Computed values

LDA gives the intermediate structure of antiparallel bilayer PtSe2 halfway between its AbC-AcB and AbC-BaC states (sites labeled bottom to top, uppercase for anions, external vertical electric field D/ε0, upward taken as positive, frozen geometry) (remark: not checked against measurements) a stacking energy ΔE_stack relative to the AbC AcB registry (applied out-of-plane field -2 V/nm) of 35.25 meV per unit cell, a stacking energy ΔE_stack relative to the AbC AcB registry (applied out-of-plane field -1 V/nm) of 36.07 meV per unit cell, a stacking energy ΔE_stack relative to the AbC AcB registry (applied out-of-plane field -0.4 V/nm) of 36.52 meV per unit cell, a stacking energy ΔE_stack relative to the AbC AcB registry (applied out-of-plane field 0 V/nm) of 36.81 meV per unit cell, a stacking energy ΔE_stack relative to the AbC AcB registry (applied out-of-plane field 0.4 V/nm) of 37.09 meV per unit cell and a stacking energy ΔE_stack relative to the AbC AcB registry (applied out-of-plane field 1 V/nm) of 37.49 meV per unit cell.

r²SCAN+rVV10 gives the etch step Br2(g) → Br (on 1 Hf and 1 O) + Br (on 2 Hf) (Br2 breaking its Br-Br bond) on bare (001) surface of monoclinic HfO2 (1.06 nm² supercell) (remark: not checked against measurements; the surface is metastable, as it has a lower form) an adsorption energy of the reactant in the initial state, negative when bound of -1.65 eV and an E(product) − E(separated reactants) of -1.61 eV.

rev-vdW-DF2//r²SCAN+rVV10 predicts that the etch step (*N)2(*NH)Si(OH) + H2O(g) → (*N)2Si(OH)2···*NH2 (H2O adding across the Si-N back bond (to *NH), with a neighbouring group of the surface as the proton's relay) on β-phase Si3N4 (0001) surface functionalized with OH at 6.0 groups/nm² and NH at 6.0 groups/nm² (cell area 1.50 nm²) (remark: not checked against measurements; the surface is metastable, as it has a lower form) has an energy of adsorption before reaction (negative = favourable) of -0.58 eV and an E(product) − E(separated reactants) of 0.91 eV.

HSE predicts that an adatom of H on free-standing monolayer 2H-MoS2 has a favored charge state with the Fermi energy at the gap centre of 1 e, a most positive stable charge state of 1 e and a stable charge state, min. of -1 e.

r²SCAN+rVV10 predicts that tricarbonyl(1,3-cyclohexadiene)ruthenium adsorbed on a full inhibitor layer of butanal (bound by butanal → C4H7O* + ½ H2; 3.8 per nm²) on bare Ru(0001) (1.57 nm² cell) (remark: not checked against measurements) has an adsorption energy of the intact molecule, negative when bound of -0.76 eV.

r²SCAN+rVV10//rev-vdW-DF2 predicts that the sublimation 1/2 Al2(C12H26N2O2)2(Me)2(s) → AlC13H29N2O2(g) (C12H26N2O2 has SMILES CN(C)CCN(CC(C)(C)[O-])CC(C)(C)[O-]) (P21/c phase, molecular solid, 2 formula units in each primitive cell) (remark: the same calculation in rev-vdW-DF2 missed its lab check on differences between like compounds) has a sublimation energy excluding zero-point and thermal contributions of 194.1 kJ mol⁻¹ and an enthalpy of sublimation at 298 K, estimated as the static sublimation energy minus 2RT of 189.1 kJ mol⁻¹.

DD-PBE0 predicts that an O vacancy in amorphous In-Zn oxide (In:Zn = 2:1) (168-atom sample no. 3, Fermi level at the conduction band minimum, against ½O2) (remark: a learned potential made the glass; not checked against measurements; corrected for the glass's own relaxation; a lower path may be missing) has an E_form,min + E_mig (long-range), charge +2 of 2.97 eV.

vdW-DF2 gives HfCl4/NiSi(010), clean surface, Pnma setting (b shortest) (molecularly adsorbed at 0.89 per nm²) (remark: the thin slab distorts; the surface is metastable, as it has a lower form) a min. d(Hf–Ni), adsorbate Hf to surface Ni of 2.64 Å.

r²SCAN on r²SCAN+rVV10 geometries predicts that a Cl atom (bonded to P; one of 3 alike) of intact adsorbed PCl3 on clean NiAl(110) (θ = 1.08 nm⁻²) (remark: at best metastable, as a reacted form is lower) has a ground-state Bader charge of Cl of -0.53 e, a QTAIM charge of Cl in the presence of the core hole, including the hole's charge of 0.01 e, a number of electrons gained by the adsorbate on core-hole formation from Bader analysis, which overestimates the charge transfer of 0.73 and a full span of initial-state Cl 2p3/2 XPS shifts within the set of like atoms (highest − lowest) of 0.05 eV.

PBEsol on r²SCAN geometries gives the (111) ISF in Au [Fm-3m] (using a short periodic cell) (remark: the same calculation in r2SCAN missed its lab check on alloys) a planar fault energy of 33.0 mJ/m².

r²SCAN+rVV10 predicts that brookite TiO2 with 1 Ba for Ti and 1 O vacancy in 8 formula units (lowest arrangement found, stress-free, space group P1) (remark: not checked against measurements; the brookite cell is probably only metastable; the brookite cell is partly reconstructed; the brookite cell's phonons weren't tested) has a smallest lattice constant of 5.312 Å, a second-largest lattice parameter of 5.527 Å, a longest unit-cell edge of 9.646 Å, a cell volume per formula unit of 35.31 Å³ and a largest displacement magnitude u_max from ideal positions of 1.01 Å.

HSE06 ΔSCF on r²SCAN+rVV10 geometries predicts that a C atom (in C2H6AlO3; bonded to 3 H and Al) of the adsorbed product of the step O-AlMe2* + O3 → O-AlMe(CH2-OOOH)* (earlier: AlMe3 monomer binds at O-H and loses Me as CH4) on α-cristobalite SiO2(101) with 4.9 single silanols per nm² (coverage 0.61 per nm²) (remark: not checked against measurements; the product may have lower forms) has a ΔE_B(C 1s) relative to gaseous Me3Al (reference C bound to 3 H and Al) of -0.06 eV.

PBEsol ΔSCF on r²SCAN geometries predicts that Ge on Ga's site next to interstitial N in wurtzite GaN [P63mc] (charge 0, atom: Ge with 4 N at 1.76 to 1.90 Å, part of the defect) (remark: such values missed their lab check) has a Ge 2p core-level binding energy shift relative to substitutional Ge on the Ga site in charge state +1 of -0.99 eV.

DD-RSH-CAM predicts that lanthanum replacing tungsten in tungsten oxide (WO3) [P21/c] (remark: this charge state isn't settled) has a nearest-neighbor La-O distance (charge state -3) of 2.20 Å and a Δr(La) from the lattice site, q = -3 of 0.18 Å.

r²SCAN gives Mo at an Ta site in a-Ta4N (average over sites) (remark: not checked against measurements; a learned potential made the glass) a substitutional formation energy referenced to bulk Mo and bulk Ta of 0.30 eV.

RPBE//r²SCAN+rVV10 predicts that the reaction H(surface) + HI(g) → I(surface) + H2(g) on silicon (100)-(2×1) with a single hydrogen on each dimer atom, after 1.7 H per nm² are replaced by iodine (1.18 nm² supercell) (remark: r2SCAN+rVV10 missed its lab check on metals) has a coverage-averaged reaction energy, 0 → this coverage of -0.68 eV and a mean reaction energy between 0.8 nm⁻² and this coverage of -0.68 eV.

HSE06 on r²SCAN geometries gives a Zn atom (bonded to 4 O; 3.55 Å from the defect) at interstitial H (charge +1; as a hydroxyl; nearest metals Zn at 2.4 Å, In at 2.5 Å, Zn at 2.6 Å, In at 2.6 Å and In at 2.7 Å) in amorphous In-Zn mixed oxide with a molar In-to-Zn ratio of 1:1 (remark: such values missed their lab check; a learned potential made the glass) a zinc-67 quadrupolar coupling C_Q of -15.1 MHz.

PBEsol on r²SCAN+rVV10 geometries predicts that perovskite-phase SrTiO3 ((001)-oriented film under -1% biaxial strain, space group I4cm, pseudocubic setting with a ≤ b) (remark: this method missed its lab check) has an ε_∞,aa of 6.28, an ion-clamped dielectric constant along b of 6.28 and an ε^∞_cc of 6.02.

HSE06+rVV10 on r²SCAN+rVV10 geometries predicts that one Ag atom on suspended single-layer 1H-MoSe2 with one O substituting for Se on the upper side (relaxed adsorption geometry, approach from above, periodic sheet of 81 atoms) has a highest occupied molecular orbital (HOMO) energy with respect to the vacuum on the atom's side of the sheet of -4.47 eV and a LUMO energy referenced to vacuum at the atom-bearing face of -3.88 eV.

r²SCAN-D4//ωB97X-D3(BJ) predicts that the gas-phase ion-pair formation e⁻ + GaMe2(NEt2) → GaMe2⁻ + NEt2⁺ (rearranged) + e⁻ (remark: not checked against measurements) has a thermodynamic threshold (T = 0 K) of 7.51 eV.

HSE gives Ge DB with Ge_2O backbonding near the GeO2/Ge(001) interface (0.9 Å into the Ge from interface 1, total charge 0, reaction: Ge• + H2O → Ge-OH + H) (remark: one path at one site in one model; the released atom ends up bonded, not free; an end point may not be fully relaxed; more than one step, with one saddle converged; not checked against measurements) an E_TS relative to neutral DB + H2O(g) of 1.92 eV.

PW6B95-D3(BJ)//ωB97X-D3(BJ) gives the protonolysis reaction TaBr5(g) + HCl(g) → TaBr4Cl(g) + HBr(g) (remark: the same calculation in ωB97M-V missed its lab check on transition metals' reaction enthalpies) an enthalpy change of the reaction at 298 K of -1.3 kJ mol⁻¹.

transition-state theory on r²SCAN+rVV10 with RPBE's prefactor predicts that a single Ni adatom at a B step (with a triangular microfacet) of Ni(111) (remark: this method missed its lab check on barriers) has an intralayer hop rate per path on the terrace, 25 °C of 8.7e+10 s⁻¹.

r²SCAN+rVV10 gives a free-standing (101) slab of tetragonal (P42/nmc) ZrO2 with 5 cation layers (indexed in a 3.6 × 3.6 × 5.2 Å basis, double-sided HF adsorption, 1 per side per 45 Å² cell) (remark: not checked against measurements) a cation layer 1–2 spacing change vs. bulk (layer 1 at surface, avg. of both sides) of -0.7 % and a cation layer 2–3 spacing change vs. bulk (layer 1 at surface, avg. of both sides) of 0.1 %.

r²SCAN + Boltzmann transport with a constant mean free path gives scandium rhodium germanide (ScRhGe) [P-62m] (cell and coordinates from the r²SCAN meta-GGA) (remark: this method missed its lab check; the mean Hall coefficient's sign depends on the scattering that is assumed; so anisotropic that a polycrystal's value can lie far from the mean) a normal Hall coefficient at 295 K (low field along a, negative for n-type conduction) of 8.14 ×10⁻¹⁰ m³/C, a weak-field ordinary Hall constant at 295 K for a c-axis field (positive if hole-like) of -51.4 ×10⁻¹⁰ m³/C and an orientationally averaged weak-field ordinary Hall coefficient at 295 K of -11.7 ×10⁻¹⁰ m³/C.

CCSD(T)//ωB97X-D3(BJ) predicts that the gas-phase dipolar dissociation Si(O)H(OH) + e⁻ → Si(O)H⁺ (rearranged) + OH⁻ + e⁻ (remark: not checked against measurements) has a thermodynamic threshold (T = 0 K) of 9.93 eV.

r²SCAN on HSE06 geometries gives the complex formed by carbon replacing oxygen and a vacancy on the oxygen sublattice in hafnium zirconium oxide (HfZrO4) [Pc] (polar orthorhombic phase, Hf and Zr in alternate (001) planes, charge +3, spin 1/2, on the O site with 1 Hf and 2 Zr at a mean 2.11 Å and the O site with 2 Hf and 1 Zr at a mean 2.11 Å, about C1 symmetry, nucleus: Zr with 7 O at 2.09 to 2.29 Å, 3.18 Å from the atom with the most spin) (remark: the isotropic part is numerically unsure by about 3 MHz; the isotropic part lacks core polarization; in a test radical the isotropic part was over 25% off the all-electron value) an isotropic component of the ⁹¹Zr hyperfine tensor of -20.8 MHz.

TASK predicts that a Si dangling bond (backed by three Si, a centre of the Pb family) near the interface of nitrided SiO2 on Si(110) (0.8 Å into the Si from interface 1) (remark: one site in one model; the same calculation in HSE06 failed its lab check) has an effective correlation energy U for defect charge q = 0 of 0.92 eV.

HSE gives the complex formed by lithium replacing zinc and nitrogen replacing oxygen in indium gallium zinc oxide (InGaZnO4) [P2/m] (Ga/Zn row ordering, -1 charge state, spin-1/2, at the oxygen site with 2 Ga and 2 Zn neighbors at 2.03 Å on average, near-Cs symmetry) a summed spin population Σρ(Ga) of -0.01 electrons, a summed spin population Σρ(In) of 0.00 electrons, a summed spin population Σρ(Li) of 0.01 electrons, a summed spin population Σρ(N) of 0.88 electrons, a summed spin population Σρ(O) of 0.12 electrons and a summed spin population Σρ(Zn) of 0.00 electrons.

HSE predicts that cation-deficient wurtzite AlN with 4.17% of cation sites vacant to compensate Zr on 12.5% of cation sites (fully relaxed, single Al40Zr6N48 SQS) (remark: this method missed its lab check) has a calculated E_gap (counting any defect levels) of 3.70 eV.

ωB97M-V/SMD//B3LYP-D4 predicts that the aqueous cleavage of the Sn-O bond of Sn(OH)3-OZn(OH)(H2O)2 (a cluster model of an oxide of In, Ga, Zn or Sn, such as IGZO or ITO) by F⁻ (3 additional explicit waters, etchant concentration 1 mol/L, via initial coordination of the entering group to the metal) (remark: this method missed its lab check; the change with temperature is unreliable; the metal has fewer neighbors than in many solids, so may react far more easily than its film; the metal may hold too few waters; ωB97M-V's barriers on metals are below measured ones; forms with a further bridge, which can be much lower, were left out) has an effective activation Gibbs energy at 80 °C (maximum rise above the lowest preceding minimum, reactants included) of 56.6 kJ mol⁻¹ and a log10(k_Eyring/s⁻¹) per bond at 80 °C with 1 mol/L etchant of 4.5.

PBE0-D3(BJ) gives the gas-phase reaction BiCl → Bi + Cl (remark: not checked against measurements; spin-orbit coupling is treated only roughly) a bond dissociation enthalpy (BDE) at 298 K of 301.2 kJ mol⁻¹ and an entropy of reaction at 298 K and 1 bar of 97 J/(mol K).